beta-Si3N4 (P63/m), (0001) surface, 7.3 Å film | HSE06@PBE | electron affinity 3.4 eV; vs measured: Si3N4 (amorphous): electron affinity 2.1 eV